DFT results

MgFeSn2H6 (Amm2) by DFT-PBE → formation enthalpy 0.30 eV per atom
LuFeSn3Ge (Cmmm) by DFT-PBE → formation enthalpy -0.15 eV per atom
LaScSi2O7 (C2) by DFT-PBEsol (remark: doubtful: it includes the strain energy of another functional's geometry) → formation enthalpy -3.24 eV per atom
ordered Mg0.5Zn0.5Se (P3m1), P3m1 order with 12% unlike pairs by PET-MAD-S 1.6+D3(BJ) (machine-learned potential) → formation enthalpy -1.15 eV per atom
zinc tin nitride (F-43m) by PET-OMat-S+D3(BJ) (machine-learned potential) → formation enthalpy 0.00 eV per atom
SnGe4Si (P3m1) by DFT-r2SCAN (remark: doubtful: it includes the strain energy of another functional's geometry) → formation enthalpy 0.07 eV per atom
Ga5Al3S8 (P3m1) by PBE+D3(BJ) → formation enthalpy -0.80 eV per atom
Ge2SiC (Cm) by WC (remark: doubtful: it includes the strain energy of another functional's geometry) → formation enthalpy 0.44 eV per atom
Al6AsSb5 (Cm) by rSCAN (remark: doubtful: it includes the strain energy of another functional's geometry) → formation enthalpy -0.32 eV per atom
Sc5AlN6 (Cm) by DFT-r2SCAN (remark: doubtful: it includes the strain energy of another functional's geometry) → formation enthalpy -1.92 eV per atom
YScBi2O6 (R3) by DFT (LDA) (remark: doubtful: it includes the strain energy of another functional's geometry) → formation enthalpy -2.50 eV per atom
In3As2Sb (P3m1) by vdW-DF-cx → formation enthalpy -0.14 eV per atom
BaSr3Ni4F16 (Cm) by PBE+U → formation enthalpy -3.28 eV per atom
Zn2PI (R3m) by revPBE (remark: doubtful: it includes the strain energy of another functional's geometry) → formation enthalpy -0.32 eV per atom
VNiZn (Imm2) by PET-OMat-S (machine-learned potential) → formation enthalpy -0.06 eV per atom
ordered SnSSe0.5Te0.5 (P3m1) by DFT (LDA) (remark: doubtful: it includes the strain energy of another functional's geometry) → formation enthalpy -0.12 eV per atom